A sheet of MoTe2 (P21/m) (1 layer) was studied in r2SCAN+D3(BJ), where its cleavage energy Ecl equals 0.4 J/m^2.